Computed values

According to hybrid DFT (HSE06), the Cl_O–La_Zr complex in monoclinic ZrO2 (space group P21/c) (charge +1, spin 1/2, on the O site with 3 Zr at a mean 2.09 Å, about C1 symmetry, nucleus: Zr with 6 O at 2.03 to 2.32 Å and 1 Cl at 2.49 Å, 2.32 Å from the atom with the most spin) (remark: this charge is never the stable one; the isotropic part lacks core polarization) has an axial ⁹¹Zr hyperfine coupling b (A∥ = a + 2b) of -0.34 MHz.